{"compound": "LaCu3P2", "space_group": "C2/m", "method": "DFT (r2SCAN)", "C46 [GPa]": 27.1}
{"compound": "C5H6OS2", "space_group": "P2_1/c", "method": "r2SCAN+rVV10", "C46 [GPa]": 4.4}
{"compound": "Pt2Se3", "space_group": "R-3m", "method": "r2SCAN+rVV10", "C11 [GPa]": 177, "C12 [GPa]": 64.4, "C13 [GPa]": 35.9, "C33 [GPa]": 44.7, "C44 [GPa]": 29.5, "C14 [GPa]": 16.0}
{"compound": "Sr2NF", "space_group": "R3m", "method": "DFT (r2SCAN)", "remark": "elastically unstable", "C11 [GPa]": 118, "C12 [GPa]": 37.1, "C13 [GPa]": 15.9, "C33 [GPa]": 120, "C44 [GPa]": -4.6, "C14 [GPa]": -6.1}
{"compound": "tavorite-type LiCo(SO4)F", "method": "r2SCAN+U", "C11 [GPa]": 137, "C12 [GPa]": 53.5, "C13 [GPa]": 40.3, "C22 [GPa]": 121, "C23 [GPa]": 46.3, "C33 [GPa]": 88.2}
{"compound": "ZnMnTe2", "space_group": "P-4m2", "method": "r2SCAN+rVV10", "C11 [GPa]": 72.7, "C12 [GPa]": 25.3, "C13 [GPa]": 39.9, "C33 [GPa]": 65.1, "C44 [GPa]": 22.1, "C66 [GPa]": 11.0}
{"compound": "AgNi(CO3)2", "space_group": "C2/c", "method": "r2SCAN+U", "C46 [GPa]": 10.1}
{"compound": "CaV2O(PO4)2", "space_group": "Pnma", "method": "r2SCAN+U", "C11 [GPa]": 227, "C12 [GPa]": 93.2, "C13 [GPa]": 56.7, "C22 [GPa]": 278, "C23 [GPa]": 32.7, "C33 [GPa]": 116}
{"compound": "Ba6In2OF", "space_group": "Fm-3m", "method": "r2SCAN+rVV10", "C11 [GPa]": 56.7, "C12 [GPa]": 20.0, "C44 [GPa]": 16.9}
{"compound": "Ruddlesden-Popper Ba2RuO4", "method": "DFT (r2SCAN)", "C11 [GPa]": 233, "C12 [GPa]": 65.3, "C13 [GPa]": 74.5, "C33 [GPa]": 190, "C44 [GPa]": 42.5, "C66 [GPa]": 66.9}
{"compound": "NaSrBO3", "space_group": "P2_1/c", "method": "DFT (r2SCAN)", "C11 [GPa]": 169, "C12 [GPa]": 60.3, "C13 [GPa]": 45.3, "C22 [GPa]": 146, "C23 [GPa]": 45.4, "C33 [GPa]": 120}
{"compound": "CuPS4", "space_group": "C2/c", "method": "r2SCAN+rVV10", "C46 [GPa]": -3.1}
{"compound": "AgZr3S6", "space_group": "R-3", "method": "DFT (r2SCAN)", "C11 [GPa]": 134, "C12 [GPa]": 34.9, "C13 [GPa]": 19.8, "C33 [GPa]": 58.7, "C44 [GPa]": 9.7, "C14 [GPa]": -0.1}
{"compound": "Zn4MnS5", "space_group": "Cm", "method": "DFT (r2SCAN)", "C11 [GPa]": 131, "C12 [GPa]": 40.9, "C13 [GPa]": 52.7, "C22 [GPa]": 124, "C23 [GPa]": 56.9, "C33 [GPa]": 116}
{"compound": "C14H20CoN10O8", "space_group": "P-1", "method": "r2SCAN+rVV10", "C24 [GPa]": -3.8, "C25 [GPa]": 2.3, "C26 [GPa]": 0.4, "C34 [GPa]": -10.6, "C35 [GPa]": 5.8, "C36 [GPa]": -1.6}
{"compound": "Ag5Zn2Ga5", "space_group": "C2/m", "method": "DFT (r2SCAN)", "C46 [GPa]": -10.7}
{"compound": "Ba2La4CuPtO10", "space_group": "Cmmm", "method": "DFT (r2SCAN)", "C44 [GPa]": 35.4, "C55 [GPa]": 54.8, "C66 [GPa]": 46.3}
{"compound": "BaLaBi2S6", "space_group": "P2_1/c", "method": "r2SCAN+rVV10", "C44 [GPa]": 27.4, "C55 [GPa]": 43.1, "C66 [GPa]": 25.6, "C15 [GPa]": -0.6, "C25 [GPa]": 1.5, "C35 [GPa]": 1.5}
{"compound": "MnVO4", "space_group": "Imma", "method": "r2SCAN+U", "C11 [GPa]": 336, "C12 [GPa]": 176, "C13 [GPa]": 35.9, "C22 [GPa]": 415, "C23 [GPa]": 33.4, "C33 [GPa]": 135}
{"compound": "C6H7BrO4", "space_group": "P-1", "method": "r2SCAN+rVV10", "C44 [GPa]": 8.3, "C55 [GPa]": 8.6, "C66 [GPa]": 7.7, "C14 [GPa]": -1.8, "C15 [GPa]": -1.7, "C16 [GPa]": -1.1}
{"compound": "Mn3Fe", "space_group": "I4/mmm", "method": "DFT (r2SCAN)", "C11 [GPa]": 163, "C12 [GPa]": 68.3, "C13 [GPa]": 76.6, "C33 [GPa]": 144, "C44 [GPa]": 95.9, "C66 [GPa]": 116}
{"compound": "C14H6BiClN2O4", "space_group": "P-1", "method": "r2SCAN+rVV10", "C24 [GPa]": 7.6, "C25 [GPa]": 1.1, "C26 [GPa]": -2.3, "C34 [GPa]": 8.2, "C35 [GPa]": 9.9, "C36 [GPa]": 6.6}
{"compound": "SrSc4Si5O17", "space_group": "P2_1/m", "method": "DFT (r2SCAN)", "C11 [GPa]": 229, "C12 [GPa]": 87.6, "C13 [GPa]": 97.9, "C22 [GPa]": 204, "C23 [GPa]": 83.7, "C33 [GPa]": 273}
{"compound": "Sr2LaInSe4", "space_group": "P2/m", "method": "r2SCAN+rVV10", "C46 [GPa]": 13.6}
{"compound": "Sr4Rh2Zn3", "space_group": "C2/m", "method": "DFT (r2SCAN)", "C46 [GPa]": -6.5}
{"compound": "MnIr3", "space_group": "Pmmn", "method": "DFT (r2SCAN)", "C11 [GPa]": 474, "C12 [GPa]": 176, "C13 [GPa]": 184, "C22 [GPa]": 481, "C23 [GPa]": 164, "C33 [GPa]": 512}
{"compound": "CuSeO4", "space_group": "P2_1/m", "method": "DFT (r2SCAN)", "C44 [GPa]": 27.3, "C55 [GPa]": 36.0, "C66 [GPa]": 44.7, "C15 [GPa]": 5.3, "C25 [GPa]": 8.2, "C35 [GPa]": 24.8}
{"compound": "Zr3FeRh2", "space_group": "P4/mmm", "method": "DFT (r2SCAN)", "C11 [GPa]": 211, "C12 [GPa]": 139, "C13 [GPa]": 112, "C33 [GPa]": 229, "C44 [GPa]": 40.1, "C66 [GPa]": 46.6}
{"compound": "PdO2", "space_group": "Pnnm", "method": "DFT (r2SCAN)", "C44 [GPa]": 73.0, "C55 [GPa]": 114, "C66 [GPa]": 177}
{"compound": "VNi3Ir", "space_group": "Cm", "method": "DFT (r2SCAN)", "C44 [GPa]": 161, "C55 [GPa]": 95.4, "C66 [GPa]": 149, "C15 [GPa]": 32.0, "C25 [GPa]": -4.9, "C35 [GPa]": -39.7}
{"compound": "Mg2NbMoO6", "space_group": "R3", "method": "r2SCAN+U", "C11 [GPa]": 303, "C12 [GPa]": 130, "C13 [GPa]": 122, "C33 [GPa]": 272, "C44 [GPa]": 104, "C14 [GPa]": -5.9}
{"compound": "SrZnFe(PO4)2", "space_group": "P-1", "method": "r2SCAN+U", "C24 [GPa]": 7.5, "C25 [GPa]": -7.9, "C26 [GPa]": 8.4, "C34 [GPa]": -6.3, "C35 [GPa]": -8.0, "C36 [GPa]": 3.5}